SiClI3 adsorbed on Mo/Si-terminated tetragonal MoSi2(110) | rev-vdW-DF2 | vibrational zero-point energy change accompanying adsorption 0 eV | net adsorbate charge (Bader partitioning of the electron density) -0.62 e | work-function difference between the surface with and without the adsorbate, one adsorbate per 1.25 nm² 0.54 eV | wavenumber of the stiffest harmonic adsorbate mode 447 1/cm
CH<sub>3</sub>CHCH<sub>2</sub> on the Sc/Si-terminated ScSi(010) surface (c < a < b setting) | rev-vdW-DF2 | vibrational zero-point energy change accompanying adsorption -0.05 eV | net adsorbate charge (Bader partitioning of the electron density) -0.97 e | work-function difference between the surface with and without the adsorbate, one adsorbate per 1.16 nm² 0.34 eV | wavenumber of the stiffest harmonic adsorbate mode 3031 1/cm